Formula; Symmetry; Case; Method; Result; experiment
tetragonal Pd2Ta; No. 139; (001) slab, thickness t = 12.5 Å; r2SCAN; γ_surf 2.19 J/m²; -
LiNbO3-type MgTiO3; R3c; W substituting for Ti, 1 in 8; evGW0@r2SCAN; theoretical max. energy gap near E_F 3.516 eV; undoped MgTiO3 (R-3): band gap 3.7 eV (298 K)